DFT results

CdZnC₂N₄ (space group #166), 1 + 1 superlattice; r2SCAN; median of the energy distribution of optical transitions 7.412 eV
Ti₂PbBaS₆ (space group #123), 1 + 1 superlattice; PBEsol; bulk modulus B0 85 GPa